Calculated properties

* amorphous In-Ga-Zn oxide (In:Ga:Zn = 3:2:1), Ga atom (neighbours O at 1.84, 1.84 and 1.95 Å; H at 1.60 Å; nearest metal Zn at 2.83 Å; 1.6 Å from the defect) at an O vacancy holding one H (charge +1; as H on metal; the missing O was bonded to 1 In, 1 Ga and 2 Zn; nearest metals Ga at 1.9 Å, Zn at 2.3 Å, In at 2.5 Å, Zn at 2.6 Å and Ga at 3.2 Å): HSE06 on r2SCAN geometries (remark: such values missed their lab check; a learned potential made the glass; includes a lasting rearrangement of the glass) ⁷¹Ga quadrupolar coupling constant C_Q -21.8 MHz, η (EFG) 0.82